{"formula": "Ir2Ni", "sg": "Immm", "case": "(010) surface, 12.9 Å film", "xc": "LDA (VWN)", "density of states within about 0.2 eV of the Fermi level [states/eV per atom]": 1.287}
{"formula": "Mo₂Se₃Te", "sg": "Pm, monoclinic", "xc": "r2SCAN+rVV10", "density of states within about 0.2 eV of the Fermi level [states/eV per atom]": 0.169}
{"formula": "1T-hafnium ditelluride", "sg": "P3̄m1, trigonal", "xc": "LDA", "density of states within about 0.2 eV of the Fermi level [states/eV per atom]": 0.280, "mean Fermi velocity [10⁵ m/s]": 4.239}
{"formula": "Fe4Ir", "sg": "I4/m", "case": "(110) surface, 9.1 Å film", "xc": "r2SCAN", "density of states within about 0.2 eV of the Fermi level [states/eV per atom]": 0.644, "spin polarisation near the Fermi level [%]": -40.27, "largest spin moment on one atom [μB]": 3.191}
{"formula": "(101̄0)-oriented BiSc₂Se surface", "sg": "R3̄m, rhombohedral", "case": "4.6 Å thick layer", "xc": "PBEsol", "density of states within about 0.2 eV of the Fermi level [states/eV per atom]": 0.545}
{"formula": "YRuSb2", "sg": "P4/nmm", "case": "(100) surface, 13.0 Å film", "xc": "SOGGA", "density of states within about 0.2 eV of the Fermi level [states/eV per atom]": 0.520}
{"formula": "PuTe₂ (plutonium ditelluride)", "sg": "P4/nmm, tetragonal", "case": "(101) slab, 7.8 Å thick layer", "xc": "PBEsol", "density of states within about 0.2 eV of the Fermi level [states/eV per atom]": 2.767, "spin polarisation near the Fermi level [%]": 99.35, "largest spin moment on one atom [μB]": 5.062}
{"formula": "(100)-oriented ScAsTe surface", "sg": "P4/nmm, tetragonal", "case": "9.7 Å thick layer", "xc": "LDA", "density of states within about 0.2 eV of the Fermi level [states/eV per atom]": 0.477}
{"formula": "CuPd₂Sc", "case": "(100) film, ~10 Å slab cut parallel to {110} of the tetragonal parent structure, with Au occupying the outermost Cu sites", "xc": "HSE06", "density of states within about 0.2 eV of the Fermi level [states/eV per atom]": 0.314}
{"formula": "(001)-oriented Sn₂PdMg₂ surface", "sg": "I4₁/amd, tetragonal", "case": "4.9 Å thick layer", "xc": "vdW-DF2", "remark": "doubtful", "density of states within about 0.2 eV of the Fermi level [states/eV per atom]": 0.658}
{"formula": "NbW2Mo", "sg": "Immm", "case": "(010) surface, 6.7 Å film", "xc": "AM05", "density of states within about 0.2 eV of the Fermi level [states/eV per atom]": 1.004}
{"formula": "(001)-oriented PtMg₂Sr surface", "sg": "Cmcm, orthorhombic", "case": "4.1 Å thick layer", "xc": "vdW-DF-C09", "density of states within about 0.2 eV of the Fermi level [states/eV per atom]": 0.423}
{"formula": "(100)-oriented Pd₂Y₃ surface", "sg": "P4/mbm, tetragonal", "case": "3.8 Å thick layer", "xc": "MS-PBEl", "density of states within about 0.2 eV of the Fermi level [states/eV per atom]": 1.084}
{"formula": "(100)-oriented ZnPtHf surface", "sg": "Cmcm, orthorhombic", "case": "4.3 Å thick layer", "xc": "vdW-DF-cx", "remark": "doubtful", "density of states within about 0.2 eV of the Fermi level [states/eV per atom]": 0.736}
{"formula": "(112̄0)-oriented Al₂Pt₄LaMg surface", "sg": "R3̄m, rhombohedral", "case": "6.4 Å thick layer", "xc": "r2SCAN", "density of states within about 0.2 eV of the Fermi level [states/eV per atom]": 0.500}
{"formula": "(001)-oriented Bi₂NiO₆ surface", "sg": "P4₂/mnm, tetragonal", "case": "19.5 Å thick layer", "xc": "HSE06", "density of states within about 0.2 eV of the Fermi level [states/eV per atom]": 0.083, "spin polarisation near the Fermi level [%]": 87.53}
{"formula": "CoNb₂", "case": "(101) film, t ≈ 10 Å, outermost Co atoms replaced with Fe", "xc": "HSE06", "density of states within about 0.2 eV of the Fermi level [states/eV per atom]": 0.746}
{"formula": "(100)-oriented Pt₂IrMo₃ surface", "sg": "P2/m, monoclinic", "case": "9.7 Å thick layer", "xc": "HSE06", "density of states within about 0.2 eV of the Fermi level [states/eV per atom]": 0.662}
{"formula": "(100)-oriented IrV₂WO₈ surface", "sg": "Imm2, orthorhombic", "case": "9.8 Å thick layer", "xc": "vdW-DF-C09", "density of states within about 0.2 eV of the Fermi level [states/eV per atom]": 0.232, "spin polarisation near the Fermi level [%]": 19.81, "largest spin moment on one atom [μB]": 1.444}
{"formula": "CuNiRu₂", "sg": "P4/mmm, tetragonal", "xc": "HSE06", "density of states within about 0.2 eV of the Fermi level [states/eV per atom]": 0.728, "mean Fermi velocity [10⁵ m/s]": 4.894}
{"formula": "(101̄0)-oriented AlIrTh surface", "sg": "P6̄2m, hexagonal", "case": "18.5 Å thick layer", "xc": "HSE06", "density of states within about 0.2 eV of the Fermi level [states/eV per atom]": 0.517}
{"formula": "La5Ag4Cu", "sg": "P4/mmm", "xc": "vdW-DF-cx", "density of states within about 0.2 eV of the Fermi level [states/eV per atom]": 1.126}
{"formula": "(101)-oriented ZnY₅ surface", "sg": "P4/mmm, tetragonal", "case": "10.2 Å thick layer", "xc": "PBEsol", "density of states within about 0.2 eV of the Fermi level [states/eV per atom]": 1.532}
{"formula": "Mn5Co6Si", "sg": "Immm", "case": "(001) surface, 5.9 Å film", "xc": "r2SCAN", "density of states within about 0.2 eV of the Fermi level [states/eV per atom]": 0.688, "spin polarisation near the Fermi level [%]": -16.21, "largest spin moment on one atom [μB]": 3.735}
{"formula": "Ti₃Zr₂N₅", "sg": "Immm, orthorhombic", "xc": "SG4", "density of states within about 0.2 eV of the Fermi level [states/eV per atom]": 0.425}
{"formula": "(100)-oriented Cu₇Ag surface", "sg": "I4/mmm, tetragonal", "case": "9.1 Å thick layer", "xc": "PBEsol", "density of states within about 0.2 eV of the Fermi level [states/eV per atom]": 0.292}
{"formula": "(0001)-oriented Zr₃Y surface", "sg": "P6₃/mmc, hexagonal", "case": "10.4 Å thick layer", "xc": "mBEEF", "density of states within about 0.2 eV of the Fermi level [states/eV per atom]": 1.218}
{"formula": "Ti3TaSn2", "sg": "P-3m1", "case": "(10-10) surface, 4.0 Å film", "xc": "HSE06", "density of states within about 0.2 eV of the Fermi level [states/eV per atom]": 1.173}
{"formula": "Sn₂ZnHf₆", "case": "(10-10) film, roughly 13 angstroms thick, using the ordered phase's crystallographic axes, outermost tin atoms replaced by indium", "xc": "PBEsol", "remark": "doubtful: the average over energy may be far from the value at the Fermi level itself, and can even change the other way", "density of states within about 0.2 eV of the Fermi level [states/eV per atom]": 1.241}
{"formula": "Co2BiO6", "sg": "P-31m", "xc": "r2SCAN+rVV10", "density of states within about 0.2 eV of the Fermi level [states/eV per atom]": 0.527, "spin polarisation near the Fermi level [%]": -72.43, "largest spin moment on one atom [μB]": 0.447}
{"formula": "HfGe2", "sg": "P6222", "case": "(0001) surface, 11.6 Å film", "xc": "LDA", "remark": "doubtful", "density of states within about 0.2 eV of the Fermi level [states/eV per atom]": 0.514}
{"formula": "Ga₂IrSc", "case": "(110) film, ~8 Å thick, indexed on the ordered crystal's axes", "xc": "PBEsol", "density of states within about 0.2 eV of the Fermi level [states/eV per atom]": 0.599}